DFT results

Compound; Space group; Case; Functional; Remark; Result
monoclinic hafnium oxide; P2_1/c, No. 14; pair made of hafnium-site aluminum and a fluorine interstitial (Al_Hf–F_i), charge -1, spin 1/2, about C1 symmetry, nucleus: F with 3 Hf at 2.12 to 2.66 Å and 3 O at 2.36 to 2.42 Å, part of the defect, 2.36 Å from the atom with the most spin; HSE06; this charge is never the stable one; "Voronoi atomic spin population ρ 0.000 electrons; spin-up minus spin-down p occupation in the atom's PAW sphere 0.001 electrons"
InGaZnO4; P2/m; interstitial F next to interstitial F, Ga and Zn ordered in rows, charge -1, spin 1/2, about Cs symmetry, nucleus: F with 1 Ga at 1.89 Å and 1 Zn at 1.99 Å, part of the defect, 2.61 Å from the atom with the most spin, mean of 2 alike; r²SCAN on HSE06 geometries; this charge is never the stable one; Voronoi atomic spin population ρ 0.003 electrons